First-principles data

Compound, System, Method, Remark, Adsorption energy (negative if bound) [eV]
"NH2 on F-capped TiN(111), one full F layer on the next layer's N sites", associative (non-dissociative) adsorption at 1.08 nm⁻², r2SCAN+rVV10, not checked against measurements; an idealized termination; a bond of the surface opens, -2.08